Formula, Space group, Case, experimental value, Method, Result
n = 3 Ruddlesden-Popper Ca4Ti3O10, -, -, formation enthalpy = -5671.7 kJ/mol (298 K), r2SCAN+U, formation energy from the elements -3.43 eV atom⁻¹
Gd3InO, No. 221, (221) facet, -, r2SCAN+rVV10, surface energy σ 1.36 J m⁻²
Er3CuGa2Al3, No. 189, -, -, r2SCAN meta-GGA, bulk elastic modulus 91 GPa
Nd2Te, I4/mmm, -, -, r2SCAN+rVV10, Wulff shape elongation 1.17; flatness of the equilibrium crystal habit 1; relative area of the most exposed facet family in the Wulff construction 32 %; average surface energy of the equilibrium crystal shape 1.01 J m⁻²; formation energy at a particle size of 5 nm -0.922 eV atom⁻¹; equilibrium crystal shape (ECS) sphericity Ψ 0.96
orthorhombic PdS2, -, -, -, optB86b-vdW, E_exf 28.6 meV/Å²
NaLiBi, No. 189, neutral Bi vacancy, -, r2SCAN+rVV10, change in net spin moment caused by a single vacancy 0.00 μ_B
PtS2, No. 164, -, "formation enthalpy = -108.8 kJ/mol, or -0.3759 eV/atom", HSE06+D3, formation energy from the elements -0.42 eV atom⁻¹
Bi2In4S9, P21/m, -, -, "a calculation of effective masses (r2SCAN on HSE06+D3's structure, without spin-orbit coupling)", "m*_DOS,e 0.76 m₀; density of states effective mass of holes m_dh 3.07 m₀; mean hole effective mass m_h* 1.68 m₀; minimum energy separation to the next conduction band for states near the CBM 0.06 eV; m*_e along the lightest axis 0.25 m₀; m_e* (r2SCAN, heaviest direction) 0.94 m₀"